Computed values

monoclinic Ga$_{2}$O$_{3}$, W$_{\mathrm{Ga}}$ center, Ga(oct) site, q = +2, 1 unpaired electron, phonon scattering by free carriers omitted, 1×10^20 cm^-3 defects, orientation-averaged by PBEsol (partly with r2SCAN force constants) + T-matrix and Boltzmann transport (remark: the same calculation in r2SCAN missed its lab check on dopants that give free carriers; the defect's scattering is probably a little low; leaves out scattering by the defect's spin or reorientation) -> κ$_{lat}$(200 K) 19.5 W/mK, κ$_{lat}$(400 K) 10.1 W/mK, κ$_{lat}$(600 K) 6.92 W/mK